Formula, Symmetry, System, Functional, Remark, Result
ordered Hf₀.₅Zr₀.₅O₂, "Pc, no. 7", "defect pair of substitutional tantalum on the hafnium site and substitutional gallium on the hafnium site, polar orthorhombic phase, Hf and Zr in alternate (001) planes, charge -1, spin 1/2, about C1 symmetry, nucleus: Zr with 7 O at 2.08 to 2.29 Å, 3.39 Å from the atom with the most spin", DD-PBE0 on HSE06 geometries, not checked against measurements, e²qQ/h (⁹¹Zr) 28.2 MHz
Sb2Te3, -, "recoiling Te atom, tetradymite structure, bonded to 3 Sb, 140-atom cell at 0 K, at r2SCAN+rVV10's lattice, kicked about 3° off [0001], 53° from pointing at a bonded neighbour, on a line that passes 2.3 Å from the Te atom 3.8 Å ahead, one trajectory after a recoil of 11.9 eV", r2SCAN molecular dynamics, -, PKA kinetic energy at t = 7.85 fs 11.61 eV; PKA kinetic energy at t = 10.54 fs 11.37 eV; PKA kinetic energy at t = 16 fs 10.69 eV; PKA kinetic energy at t = 24.58 fs 9.32 eV; PKA kinetic energy at t = 37.08 fs 7.46 eV; PKA kinetic energy at t = 54.73 fs 5.78 eV
a bilayer of α-In2Se3-type Al2Te3 (fourfold side down) on α-In2Se3-type Al2Te3 (fourfold side up) with its upper layer shifted 5/12 of the cell's long diagonal from AcBbA AcCbA stacking, -, "sites lettered from the bottom, anions in capitals, AcBbA BaAcB is at 1/3", r2SCAN+rVV10, not checked against measurements, energy relative to AcBbA BaAcB stacking 8.68 meV per unit cell; interlayer gap Δz between the interfacial atomic planes 3.698 angstrom
gaseous VCl3(SMe), -, name: trichloro(methanethiolato)vanadium, G0W0@ωB97X-D3(BJ)//ωB97X-D3(BJ), not checked against measurements, "BE of occupied level 13 (levels counted from the highest, degeneracies grouped) 13.7 eV; BE of occupied level 14 (levels counted from the highest, degeneracies grouped) 13.8 eV; BE of occupied level 15 (levels counted from the highest, degeneracies grouped) 15.7 eV; BE of occupied level 16 (levels counted from the highest, degeneracies grouped) 20.8 eV; BE of occupied level 17 (levels counted from the highest, degeneracies grouped) 24.8 eV; BE of occupied level 18 (levels counted from the highest, degeneracies grouped) 24.9 eV"
aqueous oxidation of the Si-Si bond of SiH(OSiH3)(SiH3)-SiH3 (a cluster model of silicon's native oxide) by H2O2 with F⁻, -, "microsolvated by 3 additional waters, 1 M etchant with its components preassociated, oxidation via a stepwise route", ωB97M-V/SMD//B3LYP-D4, this method missed its lab check, activation free energy at 25 °C (largest rise from the reactants or any earlier minimum) 76.9 kJ mol⁻¹; log10 of the Eyring rate constant per bond (s⁻¹) at 25 °C and 1 M preassociated etchant -0.7
gaseous ScCp2(SiH3)⁺, -, "doublet, rearranged, cation of: bis(cyclopentadienyl)(silyl)scandium", ωB97X-D3(BJ), -, zero point energy (ZPE) 5.307 eV
alpha-aluminium oxide, -, "iron interstitial, net spin moment: 0 μB for charge +2, 1 μB for charge +1, metastable defect configuration for charge +1", r²SCAN, the spin is unsure; a lower electronic state was found; this method missed its lab check, transition level ε(+2/+1) measured from the VBM 4.24 eV; transition level ε(+2/+1) measured down from the CBM 2.91 eV
amorphous In-Zn mixed oxide with a molar In-to-Zn ratio of 1:5, -, "Zn atom (bonded to 4 O; 3.54 Å from the defect) at an O vacancy (charge 0; the missing O was bonded to 1 In and 3 Zn; nearest metals Zn at 1.7 Å, Zn at 1.9 Å, Zn at 2.0 Å, In at 2.6 Å and Zn at 3.1 Å)", LAK on r2SCAN geometries, such values missed their lab check; a learned potential made the glass; it may ionize in a larger cell, nuclear quadrupole coupling constant C_Q of ⁶⁷Zn 24.1 MHz